Simulation summary

ZnInF3 (Cmcm) by r²SCAN+rVV10 => calculated density 5.44 g/cm^3
Sc4V2In3N3 (C2/c) by DFT-r2SCAN => main component Vzz of the EFG tensor at V 2.08 ×10²¹ V/m², V quadrupolar asymmetry parameter ηQ 0.45, V NQCC (absolute value) 2.62 MHz, highest NQR transition frequency for V 0.549 MHz